Calculated properties

compound; symmetry; case; functional; remark; result
wurtzite CdTe; No. 186; -1% isotropic strain within the (112̄0) plane; SevenNet-l3i5+D3(BJ) (machine-learned potential); -; "energy difference ΔE with respect to the unstrained lattice 1.019 meV per atom; mean biaxial stress (tension positive) -0.451 GPa"
La7Ni3; P63mc; -; LDA; doubtful: it includes the strain energy of another functional's geometry; enthalpy of formation -0.17 eV per atom